First-principles data

formula  system  functional  remark  total electron-impact ionization cross section at 8 eV [Å²]  total electron-impact ionization cross section at 10 eV [Å²]  total electron-impact ionization cross section at 12 eV [Å²]  total electron-impact ionization cross section at 15 eV [Å²]  total electron-impact ionization cross section at 20 eV [Å²]  total electron-impact ionization cross section at 30 eV [Å²]
gaseous ZrCl  name: zirconium monochloride  binary-encounter-Bethe (BEB) theory on G0W0 levels//ωB97X-D3(BJ)  not checked against measurements; a ground state's spin is unsure  0.602  1.69  2.74  4.72  7.05  9.40
gaseous Cr(CO)4(NH3)  name: amminetetracarbonylchromium  binary-encounter-Bethe (BEB) theory on G0W0 levels//ωB97X-D3(BJ)  not checked against measurements  0.264  1.01  1.69  2.87  6.60  12.7
gaseous SiCl2(PMe3)  name: dichloro(trimethylphosphine)silicon  binary-encounter-Bethe (BEB) theory on G0W0 levels//ωB97X-D3(BJ)  not checked against measurements  0.0235  0.686  1.87  4.87  10.6  18.3
gaseous Hf(NCO)  name: (isocyanato)hafnium  binary-encounter-Bethe (BEB) theory on G0W0 levels//ωB97X-D3(BJ)  not checked against measurements  0.566  1.79  2.89  4.42  6.55  9.07